r²SCAN run on H interstitial close to the Ge(001)/HfO2 interface, 0.2 Å into the amorphous HfO2 from interface 1, the upper (001) face of Ge against HfO2, bonded to 1 O at charge +1, bonded to 1 O at charge -1 (remark: one site in one model; one charge is only metastable; includes a wider rearrangement of the stack; the H stays a proton, with its electrons on the stack's own atoms; its depth differs with its charge; the same calculation in HSE06 missed its lab check) finished: transition level above valence band of Ge (+1/0) = 0.53 eV, transition level above valence band of Ge (+1/-1) = 0.39 eV
HSE06 run on near-interfacial oxygen vacancy in the GeO2/Ge(111) system, 2.3 Å deep in the a-GeO2 layer measured from interface 1, bonded to 2 Ge (remark: one site in one model; one charge is only metastable; this method missed its lab check) finished: transition level above valence band of Ge (+2/+1) = -0.47 eV, transition level below conduction band of Ge (+2/+1) = 1.13 eV, transition level above valence band of amorphous GeO2 (+2/+1) = 2.90 eV, transition level below conduction band of amorphous GeO2 (+2/+1) = 2.29 eV, transition level above valence band of Ge (+2/0) = -0.69 eV, transition level below conduction band of Ge (+2/0) = 1.35 eV